DFT results

Compound  Functional  Remark  Result
amorphous In15Se77Te8  r2SCAN+rVV10  a learned potential made the glass  mass density 4.87 g cm⁻³
amorphous Si64N36 at 2.362 g/cm³  r2SCAN+rVV10  a learned potential made the glass  harmonic lattice specific heat C_V at 500 K 0.913 J g⁻¹ K⁻¹; harmonic lattice specific heat C_V at 600 K 0.958 J g⁻¹ K⁻¹